With r²SCAN+SOC, we obtain for La2Zn2AsP (#12) (remark: doubtful: it includes the strain energy of another functional's geometry) a formation energy referenced to the P63/mmc phases of LaZnAs and LaZnP of 3.292 meV/atom.